DFT results

Al$_3$IrNiRhZr$_3$ (P3), neutral aluminum-site vacancy, 27-atom cell, from the pure elements by HSE (remark: doubtful: it includes the strain energy of another functional's geometry) => formation energy 3.14 eV
Cd$_3$Mg$_2$Se$_2$Te$_3$(010) (Cm), 8.9 Å film by BEEF-vdW => valence band maximum below the vacuum level 5.84 eV
As$_4$GaIn$_4$N (I-4), neutral indium-on-arsenic antisite, 30-atom cell, from the pure elements by MS0 (remark: doubtful: it includes the strain energy of another functional's geometry) => formation energy 2.30 eV
Si$_3$Y$_5$ (Fmmm) by optB88-vdW => electronic density of states near the Fermi level (within about 0.4 eV) 1.121 states/eV per atom
rutile SnO2 (P42/mnm), Ti substituting for Sn, 1 in 8 by HSE => computed largest eigenvalue gap in the neighborhood of the Fermi level 3.474 eV, computed HOMO-LUMO gap 3.474 eV; vs observed: undoped SnO2 (P42/mnm): band gap 3.6 eV (bulk)
F$_8$Ga$_2$Ti (C2/m), gallium-site germanium, 1 in 6 by LDA+U => total magnetic moment per cell 1 μB, highest spin moment of any atom 0.893 μB
Ta2Si (I4/mcm), Pd substituting for Ta, 1 in 16 by HSE => electronic density of states near the Fermi level (within about 0.4 eV) 0.411 states/eV per atom
Cs2AuMnBr6 (I4/mmm), neutral Cs interstitial, 30-atom cell by HSE => computed largest eigenvalue gap in the neighborhood of the Fermi level 1.686 eV, computed HOMO-LUMO gap 0.000 eV, total magnetic moment per cell 13 μB, highest spin moment of any atom 4.367 μB
ZrSnSiGeO8 (I-4m2) by GGA-PBEsol => average high-frequency dielectric constant 4.271, polarization-averaged long-wavelength refractive index 2.067, linear birefringence (e-ray index minus o-ray index) 0.064
AlNaP$_2$Se$_6$, two-dimensional crystal by HSE => computed largest eigenvalue gap in the neighborhood of the Fermi level 3.158 eV, computed HOMO-LUMO gap 3.158 eV
W4S6TeSe (Pm) by r2SCAN+D3(BJ) => ΔH$_f$ -0.79 eV per atom
I$_6$RuZr (P31m) by r2SCAN+D3(BJ) => a 7.195 Å, unit-cell parameter c 6.499 Å
Ag$_2$BGaO$_4$(100) (I-4), 7.3 Å film by MACE-MPA-0 (machine-learned potential) => surface energy 0.88 J m-2
IrNiSi (F-43m) by r2SCAN+rVV10 => ΔH$_f$ -0.56 eV per atom
chalcopyrite BCuS$_2$, boron-site carbon, 1 in 10 by HLE17 => total magnetic moment per cell 0.994 μB, highest spin moment of any atom 0.190 μB
Al$_{16}$As$_5$P$_{10}$Si (Cc), far pair by DFT-LDA => computed largest eigenvalue gap in the neighborhood of the Fermi level 1.445 eV, computed HOMO-LUMO gap 0.000 eV